Computed values

## Y2Pt2In (space group #127), +3% (001) biaxial strain
r²SCAN+SOC results
remark: doubtful
density of states within about 0.2 eV of the Fermi level: 0.471 states/eV per atom

## V3Co2 (space group #15)
MACE-MPA-0 (machine-learned potential) results
volume: 12.1 Å³ per atom